Calculations on a surface Ir atom (bonded to 9 Ir, and to O of the adsorbate; 0.1 Å above the adsorbate-free surface's top heavy atom; one of 2 alike) beside intact adsorbed O2 on bare Ir(111) (coverage 0.98 per nm²) with PBEsol ΔSCF on r2SCAN+rVV10 geometries yield an Ir 4f7/2 binding energy (referenced to the Fermi level, calibrated to one measured line) of 60.84 eV and an Ir 4f7/2 binding energy shift relative to the substrate peak of 0.03 eV.